Calculated properties

OH-covered SiO2 (101) surface (α-cristobalite model) with 4.9 (Si-O)3Si-OH groups per nm², etch step (*CH2)(*O)2SiF + H(g) → (*O)2SiF• + *CH3 (H• breaking the Si-C back bond, from the C side; CH2 in place of one of the site's O neighbours), 1.63 nm² cell
functional: r2SCAN+rVV10
transition-state Bader charge of the reacting Si atom: 2.77 e
transition-state Bader charge of the reacting C atom: -1.06 e
transition-state Bader charge of the reacting H atom: -0.04 e

the reaction Rh(CH3C(O)CHC(CH2)O)(cod)* → Rh(cod)* + CH3C(O)CHC(CH2)O* on Rh(111), cod: 1,5-cyclooctadiene
functional: RPBE//rev-vdW-DF2
energy barrier for the surface reaction from the adsorbed initial state: 0.10 eV

Si2Cl6 on fluorinated m-HfO2(-111), surface F density 18.3 × 10¹⁴ cm⁻², coverage 0.76 per nm², intact
functional: r2SCAN+rVV10
remark: the surface is metastable, as it has a lower form
nearest nonbonded approach of adsorbate Cl to surface Hf: 3.91 Å
largest change in silicon-silicon bond length on adsorption: 0.036 Å
largest change in Si-Cl bond length on adsorption: 0.017 Å

F on O's site in amorphous InGaZnO4 of low density (5.24 g/cm³), at an O site originally bonded to Ga at 1.82 Å, Ga at 1.89 Å, Zn at 2.03 Å
functional: DD-PBE0
remark: a learned potential made the glass; not checked against measurements; one site in one model
O vacancy filling energy relative to ½F2 (q = 0 empty, q = +1 filled, EF at the CBM, negative if exothermic): -4.53 eV
O vacancy filling energy relative to ½F2 (q = +2 empty, q = +1 filled, EF at the CBM, negative if exothermic): -4.96 eV

gas-phase reaction InMe2(dmae) → InMe2 + dmae, dmae: 2-dimethylaminoethoxo
functional: PBE0-D3(BJ)
initial-state In-O bond length for the ligand that is lost: 2.065 Å
initial-state In-N bond length for the ligand that is lost: 2.390 Å
overall Wiberg-Mayer bond order between the leaving ligand and the rest of the complex: 0.92
net Bader charge on the leaving group in the reactant: -0.62 e
electronic bond dissociation energy without fragment relaxation: 415 kJ mol⁻¹

isolated neutral C–Mo atom pair, lowest electronic state found, relative to the separate atoms
functional: scalar-relativistic LDA
remark: not checked against measurements
interaction energy ΔE_int at 0.125 Å: 11563.5 eV
interaction energy ΔE_int at 0.15 Å: 8351.9 eV
interaction energy ΔE_int at 0.2 Å: 4897.2 eV
interaction energy ΔE_int at 0.25 Å: 3153.3 eV
interaction energy ΔE_int at 0.3 Å: 2087.6 eV
interaction energy ΔE_int at 0.35 Å: 1420.8 eV

silver, vacancy-mediated Si diffusion on the Ag sublattice, path: the lowest for long-range travel
functional: PBEsol
remark: a rival form or path lies close; this method missed its lab check
energy barrier to migration with the cell volume changed hydrostatically by -1.5%: 0.494 eV
energy barrier to migration with the cell volume changed hydrostatically by +1.5%: 0.433 eV
Em at -2% biaxial (111) in-plane strain, most favourable orientation: 0.492 eV
Em at +2% biaxial (111) in-plane strain, most favourable orientation: 0.418 eV
diffusion barrier for the most favourable orientation under uniaxial [100] loading, strain -1%: 0.464 eV
diffusion barrier for the most favourable orientation under uniaxial [100] loading, strain +1%: 0.441 eV

(111) face of TiN with a full O adlayer, one-third H-capped, occupying the positions of the missing next N layer, O atom (bonded to Mo, and to Ti of the surface; accepting an H bond from O) of intact adsorbed MoOCl4, coverage 1.08 per nm²
functional: RPBE ΔSCF on r2SCAN+rVV10 geometries
remark: its lab check passed, but had no case like this; an idealized termination; a bond of the surface opens
O 1s core-level binding energy (CLBE, Fermi-level reference, aligned to one measured peak): 530.20 eV

amorphous 2:1:2 indium-gallium-zinc oxide, In atom (neighbours O at 2.06, 2.08, 2.13, 2.20 and 2.28 Å; nearest metal Zn at 3.10 Å; 2.53 Å from the defect) at interstitial H (charge +1; as a hydroxyl; nearest metals In at 2.5 Å, Zn at 2.7 Å, In at 2.8 Å, Ga at 2.9 Å and In at 3.1 Å)
functional: r²SCAN
remark: such values missed their lab check, which had only other elements; a learned potential made the glass; the sign means little, as η is near 1
¹¹⁵In nuclear quadrupole coupling constant (C_Q): 338 MHz
quadrupolar asymmetry: 0.98

bare (0001) face of ruthenium, MoO2Cl2 adsorbed on a full inhibitor layer of butanethiol (bound by BuSH → C4H9S* + ½ H2; 5.7 per nm²), 1.57 nm² cell
functional: r2SCAN+rVV10
remark: it binds more strongly between the inhibitors
minimum O(molecule)–H(inhibitor) distance: 2.59 Å
Δz of the precursor's Mo from the undisturbed layer's top heavy atom, positive above it: 2.3 Å
total Bader charge of the adsorbed molecule: -0.40 e

polar Pca2₁ Hf0.5Zr0.5O2 with cation-site fractions of 6.25% La and 6.25% Ta, stress-free, one quasi-random Hf14Zr14La2Ta2O64 cell, uniform polarization reversal through the tetragonal structure
functional: PBEsol
remark: not checked against measurements
polarization switching barrier: 38.1 meV per formula unit
reaction energy of polarization switching, E_final − E_initial, without dopant rearrangement: -6.2 meV per formula unit
spontaneous polarisation along c, taken as half the switched charge: 51.9 μC/cm2

gas-phase DEA channel TiF4(thf) + e⁻ → TiF3(thf)⁻ (weakly bound fragment complex) + F, thf: tetrahydrofuran
functional: ωB97M-V//ωB97X-D3(BJ)
remark: not checked against measurements; a ground state's spin is unsure
thermochemical threshold at 0 K: 4.95 eV

hafnium silicate [I41/amd], Sn incorporated on the Hf sublattice, charge -2, atom: O with 1 Si at 1.60 Å, 1 Hf at 2.10 Å and 1 Sn at 2.31 Å, 2.3 Å from the defect
functional: PBEsol ΔSCF on r2SCAN geometries
remark: such values missed their lab check
EB(O 1s) − EB(O 1s, perfect crystal): -1.29 eV

amorphous 5:1:3 indium-gallium-zinc oxide, O atom (bonded to 2 In and 2 Zn; 3.88 Å from the defect) at interstitial H (charge -1; as a hydroxyl; nearest metals Zn at 2.4 Å, Zn at 2.4 Å, In at 2.7 Å, In at 2.7 Å and Ga at 2.7 Å)
functional: LAK on r2SCAN geometries
remark: such values missed their lab check; a learned potential made the glass; it may ionize in a larger cell; metals trap two of the electrons, and in HSE06 such forms are almost never as stable as charge +1
NQCC C_Q for ¹⁷O: -2.13 MHz

initially bare Si(100), with buckled dimers (p(2×2)), then modified (added HCl: 0.8 per nm²), recoil ejection of SiCl from the surface, kick along the outward normal to the group SiCl as a whole, which has 3 Si-Si bonds to the surface and whose Si lies 1.94 Å below the highest atom, 1.18 nm² cell at 0 K
functional: RPBE on r2SCAN geometries
remark: the same calculation in r2SCAN missed its lab check on differences between elements' cohesive energies
energy cost of removing a neutral SiCl group with both fragment and surface held rigid: 5.56 eV

CO2/Mo(111) adsorption system
functional: optB88-vdW//rev-vdW-DF2
remark: the same calculation in rev-vdW-DF2 missed its lab check on binding energies
Gibbs free energy change on adsorption (harmonic) at 200 °C and 10 Pa: -0.87 eV
Gibbs free energy change on adsorption (harmonic) at 300 °C and 10 Pa: -0.63 eV
Gibbs free energy change on adsorption (harmonic) at 400 °C and 10 Pa: -0.39 eV

SiF2I2* -> SiFI2* + F* on IrSi(011) with Si termination, in the b < a < c setting
functional: rev-vdW-DF2
remark: this method missed its lab check; only an estimate, as no saddle converged
energy barrier for the surface reaction from the adsorbed initial state: 0.42 eV
transition-state energy referenced to the vapor-phase reactant: -0.21 eV

SiH3Cl adsorbed on the hydroxylated α-Al2O3 (0001) surface (15.3 bridging OH nm⁻²), coverage 0.73 per nm², intact
functional: r2SCAN+rVV10
net charge of the adsorbed species by Bader partitioning: -0.02 e
vacuum level shift upon adsorption: 0.71 eV

gaseous RhOBr2⁺, triplet, cation of: dibromooxorhodium
functional: r2SCAN-D4//ωB97X-D3(BJ)
quintet–triplet electronic energy gap (EQ − ET): 1.73 eV

gallium nitride, B incorporated on the Ga sublattice neighboring the N self-interstitial, charge 0, spin 1/2, about Cs symmetry, nucleus: N with 1 N at 1.35 Å, 1 B at 1.50 Å and 1 Ga at 2.17 Å, part of the defect and with the most spin
functional: DD-PBE0 on HSE06 geometries
isotropic hyperfine parameter A_iso of ¹⁴N: 23.8 MHz
dipolar hyperfine coupling T of ¹⁴N (A∥ = A_iso + 2T): 32.5 MHz
¹⁴N nuclear quadrupole coupling constant: -4.45 MHz
Voronoi spin population of the atom: 0.603 electrons

the reaction Ta(NH2)Cl5* → Ta(HCl)(NH)Cl4* on N-terminated ε-TaN(10-11)
functional: r2SCAN+rVV10//rev-vdW-DF2
remark: this method puts whole depositions too far uphill
ΔE of reaction with adsorbates at infinite separation: 0.53 eV

amorphous 1:1:2 indium-gallium-zinc oxide, O atom (bonded to 1 In and 3 Zn; 3.68 Å from the defect) at interstitial H (charge -1; as a hydroxyl; nearest metals In at 2.5 Å, In at 2.6 Å, Zn at 2.6 Å, Zn at 2.8 Å and In at 2.9 Å)
functional: LAK on r2SCAN geometries
remark: such values missed their lab check; a learned potential made the glass; metals trap two of the electrons, and in HSE06 such forms are almost never as stable as charge +1
NQCC C_Q for ¹⁷O: 4.34 MHz

Mo(PF3)2 on Si-terminated h-MoSi2(10-11)
functional: rev-vdW-DF2
net charge of the adsorbed species by Bader analysis: 0.01 e
work function shift on adsorption at 1 adsorbate per 1.07 nm²: 0.35 eV
highest harmonic wavenumber of the adsorbate: 838 1/cm

(110) face of GaAs with no preadsorbed species, etch step HF(g) → F (on 1 Ga) + H (on 1 As) (HF splitting its H-F bond, starting over Ga and As), 1.35 nm² cell
functional: HSE06-D3(BJ)//r2SCAN+rVV10
remark: not checked against measurements
reactant adsorption energy (negative if bound): -0.49 eV
reaction energy from separated reactants to product: -0.55 eV
energy of the same dissociation (from the separated reactants to its lowest product found, which may be bonded otherwise than in the equation): -0.82 eV

(0001) surface of β-Si3N4 with NH2 and NH coverages of 6.0 and 6.0 nm⁻², O atom (in O2; bonded to O, and to Si of the surface; accepting an H bond from N) of reacted O3 (split into O2 (on Si) and H2NO (with NH2 from the slab, with no bond to the surface)), coverage 0.67 per nm²
functional: r2SCAN ΔSCF on r2SCAN+rVV10 geometries
remark: not checked against measurements; other products may be lower; less sure, as electrons probably drifted into a level that the hole pulls down
O 1s core-electron binding energy shift (ΔCEBE) relative to O bound to O in an isolated O3 molecule: -5.05 eV
final-state contribution to the O 1s core-level shift relative to O bonded to O in gas-phase O3: -2.39 eV

CH3Cl* → CH3* + Cl* on Al/Sc-terminated Al3Sc(111)
functional: RPBE//rev-vdW-DF2
energy barrier for the surface reaction from the adsorbed initial state: 0.60 eV
transition-state energy referenced to the vapor-phase reactant: 0.50 eV

reaction intermediate of AlCl3 + Al(C2H5)3 → Al(C2H5)Cl2 + Al(C2H5)2Cl (ligand exchange, gas phase), singlet, with both the old and the new bonds
functional: PW6B95-D3(BJ)//ωB97X-D3(BJ)
remark: not checked against measurements
ΔH_298 with respect to the isolated reactants: -133.7 kJ mol⁻¹

amorphous 1:4:1 indium-gallium-zinc oxide, O atom (bonded to 3 Ga and 1 Zn at 1.84 to 2.29 Å), defect-free, quenched sample 2
functional: LAK on r2SCAN geometries
remark: such values missed their lab check; a learned potential made the glass; the sign means little, as η is near 1
NQCC C_Q for ¹⁷O: 2.71 MHz

vacuum-separated Hf0.5Zr0.5O2 (101) slab containing 8 cation planes and constructed from the non-centrosymmetric orthorhombic structure (space group Pca2_1), polar axis c, Hf and Zr in alternate planes, with 3 H2O taken up on each face per 37 Å² cell
functional: r2SCAN on r2SCAN+rVV10 geometries
remark: not checked against measurements
energy of the parent bulk crystal relative to the bulk monoclinic (P21/c) phase: 54.6 meV per cation

Ni2Si [Pnma], C trapped at a vacancy of Ni, the lowest of the inequivalent Ni sites, C next to 3 Ni and 3 Si, including the vacancy's formation, C taken from diamond, removed Ni referred to the pure element
functional: r2SCAN+rVV10 on rescaled r2SCAN geometries
remark: not checked against measurements
solution energy without ZPE correction: 3.66 eV

clean (110)-oriented NiAl surface, Cl atom (bonded to Ta) of intact adsorbed TaCl5, coverage 1.08 per nm²
functional: r2SCAN on r2SCAN+rVV10 geometries
remark: a charge-transfer final state, so the main line may lie higher
atoms-in-molecules (AIM) charge on Cl with the core vacancy present and its charge counted: 0.02 e
adsorbate Bader electron gain in the core-hole state (overstates charge transfer): 0.87

amorphous In-Zn-O with In:Zn = 1:5, hydroxyl's O at interstitial H (charge -1; with two electrons trapped on metals)
functional: HSE06 on r2SCAN geometries
remark: such values missed their lab check; a learned potential made the glass; most sites may ionize in a larger cell; some sites include a lasting rearrangement of the glass; most sites are probably less stable than at charge +1
8-site mean of the magnitude of C_Q = eQV_zz/h for O-17: 5.23 MHz
8-site minimum of the magnitude of C_Q = eQV_zz/h for O-17: 3.13 MHz
maximum magnitude of the ¹⁷O quadrupolar coupling constant C_Q over 8 sites: 7.04 MHz
¹⁷O NQCC (C_Q) magnitude scatter (1σ, N = 8 sites): 1.43 MHz
average absolute ¹⁷O quadrupole coupling constant C_Q for the 3 sites where O is bonded to 1 In and 2 Zn: 5.09 MHz
size of the quadrupole coupling C_Q of ¹⁷O (mean over the 3 sites where it's bonded to 3 Zn): 4.49 MHz